LDA on r2SCAN+rVV10 geometries run on free-standing (011) slab of polar orthorhombic (Pca21) ZrO2 with 8 cation layers, polar axis ∥ c, 1 (O → 2 F)/38 Å² on each face, +/− faces defined by as-cut P (remark: not checked against measurements; the film left that phase as it relaxed, and what it became depends on the search; the bare film is only metastable) finished: energy change from the bare film (per O replaced by 2 F, taking up HF and giving off H2O, negative if favorable) = -3.083 eV
r2SCAN+rVV10 run on free-standing (011) slab of polar orthorhombic (Pca21) Hf0.5Zr0.5O2 with 8 cation layers, polar axis [001], Hf planes alternating with Zr planes, adsorbed F⁻ (positive face) and F on O sites (negative face), each at a coverage of 2 per 37 Å² (remark: not checked against measurements; includes the effect of the field from its faces' net charge; the bare film is only metastable; it may have no barrier to the lower form; only metastable) finished: energy change from the bare film (per pair of charges put on the faces, taking up HF and giving off H2O, negative if favorable) = -2.771 eV